Calculated properties

the reaction CH3CH(CH3)OH* → CH3C(CH3)OH* + H* on Cu(111); RPBE//rev-vdW-DF2 (remark: not checked against measurements); ΔE_rxn (species adsorbed separately): 1.34 eV
otherwise H-covered Si(001)-2×1, reaction H2O(g) → OH* + H* (dissociative adsorption) at the two atoms of one dimer (bare Si and bare Si), 2.36 nm² cell; transition-state theory on HSE06-D3(BJ)//r²SCAN+rVV10 with a ωB97M-V cluster correction (remark: r2SCAN+rVV10 missed its lab check on barriers); common logarithm of the barrier-crossing frequency per free site, in s⁻¹, from the gas at 1 Torr and 800 °C: 4.6; common logarithm of the barrier-crossing frequency per free site, in s⁻¹, from the gas at 1 Torr and 1000 °C: 4.3; common logarithm of the rate constant in s⁻¹ for the adsorbed reactant to cross the barrier at 400 °C: 10.6; common logarithm of the rate constant in s⁻¹ for the adsorbed reactant to cross the barrier at 600 °C: 11.0; common logarithm of the rate constant in s⁻¹ for the adsorbed reactant to cross the barrier at 800 °C: 11.3; common logarithm of the rate constant in s⁻¹ for the adsorbed reactant to cross the barrier at 1000 °C: 11.5